Compound	Symmetry	System	Method	Remark	Result
added W atom in a-Si:H (H content 10 at.%)	-	Fermi level in the centre of the gap	r²SCAN+rVV10 on r²SCAN geometries	not checked against measurements; a learned potential made the glass; no lower charge was tried	energetically favored charge state 0.00 e
GaAs	F-43m	As-site N impurity at the Lomer edge dislocation with Ga core, Burgers vector 1/2⟨110⟩, line along ⟨110⟩, glide plane (001), core structure: 5/7 ring, one defect per 16.0 Å of line	HSE06 on r²SCAN geometries	not checked against measurements; the crystal between the cell's cores is strongly sheared	most stable charge state at the dislocation core with the Fermi level 47% of the way up the gap 0.00 e; stable q (bulk site, E_F 47% of the way from VBM to CBM) 0.00 e
an extra Ru atom in amorphous As2Se3	-	Fermi level at mid-gap	DD-PBE0 on r²SCAN geometries	the same calculation in r2SCAN missed its lab check; a learned potential made the glass; the guest binds to a flaw of the glass in some cells	energetically favored charge state 0.00 e
InP	F-43m	In on P's site at the In core of the 90° Shockley partial, Burgers vector 1/6⟨112⟩, line along ⟨110⟩, glide plane (111), core structure: glide set, with the double-period reconstruction, one defect per 16.7 Å of line	HSE06 on r²SCAN geometries	not checked against measurements	most stable charge state at the dislocation core with the Fermi level 64% of the way up the gap 0.00 e; stable q (bulk site, E_F 64% of the way from VBM to CBM) 0.00 e; (+2/+1) transition level above the bulk valence band maximum for the defect in bulk material 0.18 eV; (+1/0) transition level above the bulk valence band maximum for the defect in bulk material 0.73 eV; (0/-1) transition level above the bulk valence band maximum for the defect in bulk material 0.97 eV; (-1/-2) transition level above the bulk valence band maximum for the defect in bulk material 1.29 eV